- 4H-carborundum, Be_C center, on the quasi-cubic site of C, net spin 0 μB at charge +2 and 1 μB at charge +1, in a metastable form at charge +1: hybrid DFT (HSE06) (remark: it has rearranged away from the named sites; one charge is never the lowest (negative U)) ε(+/2+) − Ev 1.46 eV, Ec − ε(+/2+) 1.69 eV
- molybdenite (moly disulfide) in P63/mmc, Ti_Mo center: hybrid DFT (HSE06) (remark: not converged with the cell's size; less sure for a partly filled d or f shell; this method missed its lab check) ε(-/0) − Ev 0.24 eV, Ec − ε(-/0) 1.21 eV
- single Pt vacancy in a freestanding 1T-PtS2 monolayer: rev-vdW-DF2 (remark: such values missed their lab check) ε(+/2+) − Ev -0.92 eV, Ec − ε(+/2+) 2.69 eV, (+2/+1) transition level referenced to vacuum -7.49 eV, ε(0/+) − Ev 0.25 eV, Ec − ε(0/+) 1.51 eV, (+1/0) transition level referenced to vacuum -6.31 eV
- wurtzite aluminium nitride in P63mc, Pt_i center: DD-RSH-CAM (remark: a lower state may be missing; not converged with the cell's size; spin-orbit coupling matters here, and is left out; less sure for a partly filled d or f shell; this method missed its lab check) ε(2-/0) − Ev 5.89 eV, Ec − ε(2-/0) 0.51 eV
- cubic ordered InAs0.25P0.75 in P-43m, Ti_i center, an ordered alloy: hybrid DFT (HSE06) (remark: a lower state may be missing; less sure for a partly filled d or f shell; a charge may not be stable; this method missed its lab check) ε(3+/4+) − Ev 0.04 eV, Ec − ε(3+/4+) 1.10 eV
- orthorhombic ordered Hf0.5Zr0.5O2 in Cmmm, Zn_i center: DD-RSH-CAM (remark: a lower state may be missing; a less sure level; a charge may not be stable; this method missed its lab check) ε(+/2+) − Ev 5.81 eV, Ec − ε(+/2+) 0.64 eV, ε(0/+) − Ev 6.01 eV, Ec − ε(0/+) 0.44 eV
- N on O's site in amorphous Ga-Zn oxide (Ga:Zn = 2:1), at an O site originally bonded to Ga at 1.85 Å, Ga at 2.03 Å, Zn at 2.12 Å, Zn at 2.15 Å: hybrid DFT (HSE06) (remark: a learned potential made the glass; not checked against measurements, and a related check on crystals missed; one site in one model; includes a lasting rearrangement of the glass) ε(-/+) − Ev 1.59 eV
- monoclinic tetraboron carbide in Cm, Cl_i center: hybrid DFT (HSE06) (remark: a lower state may be missing; the host's gap may be too narrow; this method missed its lab check) ε(3-/2-) − Ev 2.93 eV, Ec − ε(3-/2-) 0.87 eV
- monoclinic yttrium aluminum nitride YAl3N4 in Cm, Ru_i center, an ordered alloy: G0W0 from r²SCAN + r²SCAN relaxation energies (remark: a lower state may be missing; less sure for a partly filled d or f shell; an unsure finite-size correction; the host's gap may be too narrow; the guest may have taken a host atom's site; not converged with the cell's size; not checked against measurements) ε(2+/4+) − Ev 1.04 eV
- alpha-quartz SiO2 in P3221, F on O's site: DD-RSH-CAM (remark: the host's gap may be too wide; this method missed its lab check) ε(-/+) − Ev 7.46 eV, Ec − ε(-/+) 3.46 eV
- monoclinic ordered Ga0.125Al0.875N in Cm, As_N center, an ordered alloy, on the 2a site with 3 Al + 1 Ga neighbours at a mean 1.91 Å: hybrid DFT (HSE06) (remark: a charge may not be stable; an unsure finite-size correction; the host's gap may be too narrow) ε(+/6+) − Ev 0.29 eV, Ec − ε(+/6+) 4.94 eV
- ferroelectric lithium metatantalate in R3c, Mo_Li center: DD-RSH-CAM (remark: less sure for a partly filled d or f shell; an unsure finite-size correction) ε(4+/5+) − Ev 2.79 eV, Ec − ε(4+/5+) 3.83 eV
- Al adatom defect in free-standing monolayer h-BN: r²SCAN+rVV10+SOC (remark: such values missed their lab check) ε(0/+) − Ev 1.93 eV, (+1/0) transition level referenced to vacuum -4.11 eV, ε(-/0) − Ev 4.85 eV, (0/-1) transition level referenced to vacuum -1.19 eV
- zinc-blende gallium monophosphide, Si_i center: DD-RSH-CAM (remark: a lower state may be missing; the guest may have taken a host atom's site; this method missed its lab check) ε(0/2+) − Ev 1.32 eV, Ec − ε(0/2+) 0.99 eV
- c-diindium trioxide, Bi_In center, on the In site with 6 O neighbours at a mean 2.19 Å, net spin 1 μB at charge +1 and 0 μB at charge 0: HISS (remark: this method missed its lab check) ε(0/+) − Ev 2.15 eV, Ec − ε(0/+) 1.40 eV
- substitutional defect Hf_W in an unsupported 2H-WS2 sheet one monolayer thick: hybrid DFT (HSE06) (remark: such values missed their lab check) ε(-/0) − Ev 0.85 eV, Ec − ε(-/0) 1.51 eV, (0/-1) transition level referenced to vacuum -5.26 eV, ε(2-/-) − Ev 1.87 eV, Ec − ε(2-/-) 0.49 eV, (-1/-2) transition level referenced to vacuum -4.24 eV
- monoclinic zirconium(IV) oxide in P21/c, Si_Zr center, in its lowest form at each charge: hybrid DFT (HSE06) (remark: not checked against measurements) ε(-/0) − Ev 4.78 eV, pressure dependence of the (0/-1) level above EV, d(ET − EV)/dP 8 meV/GPa, pressure derivative of the (0/-1) level depth below the conduction-band minimum -11 meV/GPa
- an extra Sb atom in porous organosilicate glass (SiCOH) with two methyl groups to three Si, mean over cells' lowest sites: r²SCAN+rVV10 on r²SCAN geometries (remark: not checked against measurements; the glass is a bond-switching model) ε(+/2+) − Ev 0.32 eV, ε(0/+) − Ev 2.38 eV, ε(-/0) − Ev 4.75 eV
- corundum-type gallium sesquioxide, P_i center: hybrid DFT (HSE06) (remark: a lower state may be missing; the host's gap may be too narrow; this method missed its lab check) ε(+/3+) − Ev 3.96 eV, Ec − ε(+/3+) 0.68 eV
- cubic yttrium sesquioxide, V_O center, net spin 0 μB at charge 0 and 1 μB at charge -1: HISS (remark: this method missed its lab check) ε(-/0) − Ev 6.10 eV, Ec − ε(-/0) 0.32 eV
- zinc-blende Ge0.5Si0.5 in F-43m, Bi_Si center: DD-RSH-CAM + a hydrogenic model with r²SCAN's band mass (remark: spin-orbit coupling matters here, and is left out; this method missed its lab check) ε(0/+) − Ev 0.99 eV, Ec − ε(0/+) 0.02 eV
- substrate-free 1L-InSe with one adsorbed Y atom: rev-vdW-DF2 (remark: the same atoms are lower as another defect; such values missed their lab check) ε(0/+) − Ev 1.22 eV, Ec − ε(0/+) 0.25 eV, (+1/0) transition level referenced to vacuum -4.94 eV, ε(-/0) − Ev 1.56 eV, Ec − ε(-/0) -0.10 eV, (0/-1) transition level referenced to vacuum -4.60 eV
- monoclinic indium gallium zinc oxide in P2/m, (Mg_Zn + V_O) complex, with its cations ordered, on the O site with 3 In + 1 Zn neighbours at a mean 2.12 Å, net spin 0 μB at charge +2 and 1 μB at charge +1: DD-r²SCAN (remark: one charge is never the lowest (negative U); the pair isn't bound at some charges) ε(+/2+) − Ev 3.20 eV, Ec − ε(+/2+) 0.89 eV
- extra Ru atom in methyl-doped organosilicate glass (SiCOH) at one CH3 to three Si, mean over cells' lowest sites: PBEsol on r²SCAN geometries (remark: not checked against measurements; the glass is a bond-switching model; this method may prefer other sites) ε(0/2+) − Ev 1.40 eV, ε(-/0) − Ev 4.54 eV
- freestanding 2H-WSe2 (monolayer, 2% biaxial tensile strain) with one Se interstitial inside the sheet: hybrid DFT (HSE06) (remark: such values missed their lab check) ε(+/2+) − Ev -0.15 eV, Ec − ε(+/2+) 1.94 eV, (+2/+1) transition level referenced to vacuum -5.71 eV
- α-aluminum(III) oxide in R-3c, Ru_Al center, net spin 3 μB at charge +2 and 2 μB at charge +1: DFT (r2SCAN) (remark: this method missed its lab check) ε(+/2+) − Ev 0.99 eV, Ec − ε(+/2+) 6.17 eV
- OH_Se substitutional complex in monolayer 1T-ZrSe2 without substrate: hybrid DFT (HSE06) (remark: such values missed their lab check) ε(-/+) − Ev 0.92 eV, Ec − ε(-/+) 0.29 eV, (+1/-1) transition level referenced to vacuum -5.26 eV
- Ru atom inserted into amorphous Zn2SiO4, mean over cells' lowest sites: PBEsol on r²SCAN geometries (remark: not checked against measurements; a learned potential made the glass; charge or spin leaves the guest in some cells; inside a band) ε(-/0) − Ev 2.72 eV
- Cr atom at an interstitial site inside a suspended 2H-MoSe2 monolayer: dielectric-dependent range-separated hybrid r²SCAN (remark: the same atoms are lower as another defect; such values missed their lab check) ε(+/2+) − Ev 0.18 eV, Ec − ε(+/2+) 2.25 eV, (+2/+1) transition level referenced to vacuum -5.80 eV, ε(0/+) − Ev 1.07 eV, Ec − ε(0/+) 1.37 eV, (+1/0) transition level referenced to vacuum -4.92 eV
- orthorhombic disilicon dinitride oxide in Cmc21, Ga_Si center: DD-RSH-CAM (remark: a lower state may be missing; the host's gap may be too wide; this method missed its lab check) ε(0/+) − Ev 1.09 eV, Ec − ε(0/+) 7.01 eV, ε(-/0) − Ev 1.86 eV, Ec − ε(-/0) 6.25 eV, ε(3-/-) − Ev 7.47 eV, Ec − ε(3-/-) 0.64 eV
- cristobalite-like germanium(IV) selenide in I-42d, Y_Ge center: r²SCAN+rVV10 with HSE06 band edges (remark: less sure for a partly filled d or f shell; this method missed its lab check) ε(-/+) − Ev 0.58 eV, Ec − ε(-/+) 1.80 eV
- oxygen interstitial defect in amorphous In-Ga-Zn oxide of metal composition In:Ga:Zn = 1:2:1, at a site where it rests at charge 0 as a peroxide ion, with O bonded to Zn at 2.08 Å, Ga at 2.17 Å, In at 2.22 Å, and O bonded to Ga at 2.12 Å, In at 2.18 Å: DFT (r2SCAN) (remark: a learned potential made the glass; not checked against measurements, and a related check on crystals missed; one site in one model) ε(2-/0) − Ev 0.30 eV